{"compound": "monoclinic TlFeSe2", "space_group": "C2/m", "lab value": "ordered moment 2.1 μB (for Fe, moment perpendicular to chain)", "method": "r²SCAN+rVV10", "largest atomic moment [μB]": 3.24, "magnetisation [T]": 0.00, "lead of parallel spins over the best other order [meV per magnetic atom]": -494}
{"compound": "orthorhombic MgNiAs", "space_group": "Pnma", "method": "DFT-r2SCAN", "energy of formation [eV/atom]": -0.49}
{"compound": "monoclinic HfTiCCl2", "space_group": "P2_1/m", "method": "DFT-PBEsol", "theoretical band gap [eV]": 0.00}
{"compound": "orthorhombic RbSnF3", "space_group": "Pmmn", "method": "r²SCAN+rVV10", "energy of formation [eV/atom]": -2.73}